According to rVV10, Na2HCl (P4/mmm, tetragonal) (remark: without LO-TO splitting) has a highest-frequency Γ mode without LO–TO splitting of 534 cm⁻¹.
According to PET-OMat-S (machine-learned potential), Ba5Mg (P4/mmm, tetragonal) (remark: without LO-TO splitting) has a highest-frequency Γ mode without LO–TO splitting of 145 cm⁻¹.
According to PET-OMat-S (machine-learned potential), CsRbK4I6 (C2/m, monoclinic) (remark: without LO-TO splitting) has a highest-frequency Γ mode without LO–TO splitting of 116 cm⁻¹.
At the SevenNet-0 (machine-learned potential) level, Mg2Si2SbPAs2 (P1, triclinic) (remark: without LO-TO splitting) shows a highest-frequency Γ mode without LO–TO splitting of 422 cm⁻¹.
At the LDA+U level, SrNiCl6 (R-3) (remark: without LO-TO splitting) shows a highest-frequency Γ mode without LO–TO splitting of 380 cm⁻¹.
According to MACE-MPA-0 (machine-learned potential), HfSb2 (Pnma, orthorhombic) (remark: without LO-TO splitting) has a highest-frequency Γ mode without LO–TO splitting of 173 cm⁻¹.
According to PBEsol, FeNi2S4 (C2/m, monoclinic) (remark: without LO-TO splitting) has a highest-frequency Γ mode without LO–TO splitting of 400 cm⁻¹.
At the PET-OMat-S (machine-learned potential) level, Hf3Cr2C2N3 (I4mm, tetragonal) (remark: without LO-TO splitting) shows a highest-frequency Γ mode without LO–TO splitting of 714 cm⁻¹.
According to PET-OMat-S (machine-learned potential), W2Mo2Ni (P1, triclinic) (remark: without LO-TO splitting) has a highest-frequency Γ mode without LO–TO splitting of 227 cm⁻¹.
According to PBEsol, MgAg3 (Pmmn, orthorhombic) (remark: without LO-TO splitting) has a highest-frequency Γ mode without LO–TO splitting of 230 cm⁻¹.
At the PET-MAD-S 1.6 (machine-learned potential) level, CsCuSe (P6_3/mmc, hexagonal) (remark: without LO-TO splitting) shows a highest-frequency Γ mode without LO–TO splitting of 175 cm⁻¹.
According to MACE-MPA-0 (machine-learned potential), CoAu2Pd (P4/mmm, tetragonal) (remark: without LO-TO splitting) has a highest-frequency Γ mode without LO–TO splitting of 178 cm⁻¹.
At the PET-OMAD-S (machine-learned potential) level, Cs6RbKCu4P4 (Cm, monoclinic) (remark: without LO-TO splitting) shows a highest-frequency Γ mode without LO–TO splitting of 349 cm⁻¹.
According to PET-OMat-S (machine-learned potential), SnSi5 (R32) (remark: without LO-TO splitting) has a highest-frequency Γ mode without LO–TO splitting of 476 cm⁻¹.
At the PET-OMat-S (machine-learned potential) level, AuAgCo2In2 (P3m1, trigonal) (remark: without LO-TO splitting) shows a highest-frequency Γ mode without LO–TO splitting of 178 cm⁻¹.
According to PET-OMat-S (machine-learned potential), InGaTa2O8 (Cm, monoclinic) (remark: without LO-TO splitting) has a highest-frequency Γ mode without LO–TO splitting of 909 cm⁻¹.